PBEsol gives HfScIr2 (P42/mmc) (+3.6% uniaxial strain along [100]) an E(ε) − E(0) of -6.152 meV atom⁻¹ and a uniaxial stress (+ tensile, − compressive) of 1.721 GPa.

PBEsol predicts that GaB₅N₃P₃ (#8) has a formation energy per atom of -0.28 eV/atom.

HSE12 predicts that the strontium magnesium palladium silicide SrMgPd₂Si₂ (#164) has an electronic density of states near the Fermi level (within about 0.2 eV) of 0.276 states/eV per atom.

GFN1-xTB (tight binding) gives cubic MgTi₂O₄ (-1.2% (111) biaxial strain) a mean atomic volume of 9.1 A^3/atom.

HSE06 gives the copper zinc tin sulfide Cu₂ZnSnS₄ (#112) a calculated band gap E_g of 1.34 eV.

rev-vdW-DF2 predicts that Ga₅N₄Sb (#160) has a mean atomic volume of 14.7 A^3/atom.

r2SCAN predicts that CsKAu2Cl8 (C2) (+1.5% shear strain between [010] and [001]) (remark: doubtful) has a direction-averaged hole mass m_h (harmonic mean) of 4.446 m_e.

r2SCAN predicts that YTaO4 (Cmc21) (+3% uniaxial strain along [001]) (remark: doubtful) has a direction-averaged hole mass m_h (harmonic mean) of 2.922 m_e.

r2SCAN predicts that the La-Hf-Rh-Sn compound La₂HfRh₄Sn₃ (#115) has an electronic density of states near the Fermi level (within about 0.2 eV) of 0.592 states/eV per atom.

PBEsol predicts that the iron nickel boride FeNiB₂ (#74) has a magnetic moment of 0.18 μB/atom.

PBEsol gives Ho₂CN₂O₂ (#164) (pressure: 20 GPa) (remark: doubtful: the cells may be in different spin or electronic states, so their differences needn't come from the stated change) a max. atomic spin moment m_s of 3.841 Bohr magnetons.

WC predicts that the Pt-Pd-Tl compound PtPd₂Tl (#123) has an electronic density of states near the Fermi level (within about 0.2 eV) of 0.909 states/eV per atom and an avg. Fermi velocity v_F of 3.247 10⁵ m/s.